DFT results

Compound & Symmetry & Functional & Remark & Formation enthalpy [eV/atom] \\
\hline
Sn5BiSe6 & C2/m & r2SCAN meta-GGA & - & -0.3 \\
Cs3RbOBr2 & #71 & MACE-MPA-0 (machine-learned potential) & - & -1.6 \\
WMoS4 & #7 & PET-MAD-S 1.6+D3(BJ) (machine-learned potential) & - & -1.0 \\
LaYLu4N6 & #5 & DFT (PBEsol) & - & -1.8 \\
LaNiSb & #194 & WC & doubtful: it includes the strain energy of another functional's geometry & -0.8 \\
AgCu2 & #139 & vdW-DF-C09 & - & 0.1 \\
La4PS3 & I4/mmm & HSE06 hybrid DFT & - & -2.3 \\
Ba2SeTe & #59 & SevenNet-l3i5+D3(BJ) (machine-learned potential) & - & -1.9 \\